DFT results

tetragonal Ca-Co-Sn compound CaCo₄Sn₆(001) surface (space group I4̄2m), t_film = 13.9 Å
functional: HSE
work function: 4.5 eV

tetragonal Mg-Cu-Zn compound Mg₆CuZn(100) surface (space group I4/mmm), t_film = 8.8 Å
functional: HSE
work function: 3.9 eV

tetragonal Fe-Zn-Al compound Fe₂ZnAl(100) surface (space group I4̄m2), t_film = 7.2 Å
functional: DFT-LDA
work function: 4.7 eV

ZrTi3Te8, I substituting for Te (next to 3 Ti) in a sheet, 1 in 24
functional: GGA-PBEsol
remark: doubtful
work function: 4.8 eV

hexagonal Pd-Au-Cu-In compound PdAu₃Cu₂In₃(101̄0) surface (space group P6̄2m), t_film = 6.6 Å
functional: r²SCAN+SOC
work function: 4.7 eV

ZrTiSe₂Te₂, 2D sheet
functional: r²SCAN
work function: 5.2 eV

Fe2Si (space group P-62m), (10-10) surface, 11.1 Å film
functional: r²SCAN
work function: 4.6 eV

tetragonal Ag-Cu compound Ag₃Cu₇(110) surface (space group P4/mmm), t_film = 6.0 Å
functional: HSE12s
work function: 4.4 eV